compound, symmetry, method, theoretical VBM–CBM gap [eV]
Tl4BrCl3, Im-3m, QSGW, 4.06